Calculated properties

[r2SCAN meta-GGA] CuNbN2 [R-3m]: shear elastic modulus = 62.2 GPa, Young's modulus = 170 GPa, transverse contraction ratio = 0.37, mass per unit volume = 6.18 g/cm3, incompressibility K = 208 GPa, A_U = 9.7
[r2SCAN meta-GGA] UHo2N4 [Pbam, no. 55]: distance between the nearest uranium and nitrogen atoms = 2.06 Å, distance between the nearest holmium and nitrogen atoms = 2.30 Å
[r²SCAN shifted to the HSE06 gap + spin-orbit coupling] C2H4F2O6Pb2S2 [C2/c, no. 15]: RI (long-wavelength limit) = 1.81, optical dielectric constant = 3.27, refractive index at a wavelength of 589 nm = 1.84, long-wavelength refractive-index anisotropy = 0.018, birefringence Δn at 589 nm = 0.018, ν_d = 38
[r²SCAN shifted to the HSE06 gap] ThKF5 [C2/c, no. 15]: refractive index n at 15° from [100] (λ = 589 nm) = 1.48, n (λ = 589 nm, E at 18° to c) = 1.49, refractive index along the b axis at 589 nm = 1.50; vs lab value: ThKF5 (phase not stated): refractive index 1.475 (at 589 nm, middle principal value)
[r2SCAN meta-GGA] Al5Ca [P6/mmm, no. 191]: V/N = 19.7 Å3/atom
[r2SCAN meta-GGA] Zr3CoBi [P21/m]: V/N = 21.2 Å3/atom
[r²SCAN+U+rVV10] Ti2In3Cl9 [Cmc21, no. 36]: magnetization M = 0.00 μB/atom
[r2SCAN meta-GGA] Ta2HfSb [Cmcm, no. 63]: bulk modulus = 163 GPa
[r2SCAN meta-GGA] GaZnPdIr [F-43m, no. 216], 193Ir Mössbauer spectrum: Ir isomer shift δ (vs. Ir metal) = -0.88 mm/s, Ir Mössbauer ΔE_Q = 0.00 mm/s
[r2SCAN meta-GGA] Pd2FeZr6 [P-62m, no. 189]: distance between the nearest zirconium and iron atoms = 2.52 Å, distance between the nearest zirconium and palladium atoms = 2.90 Å
[r2SCAN meta-GGA] Ir2Sr2O7 [Fd-3m, no. 227]: distance between the nearest iridium and oxygen atoms = 1.97 Å, distance between the nearest strontium and oxygen atoms = 2.26 Å
[r2SCAN meta-GGA] Ti2MnAl [P4/mmm]: avg. Bader charge (Ti) = 1.06 e, avg. Bader charge (Mn) = -1.29 e, avg. Bader charge (Al) = -0.83 e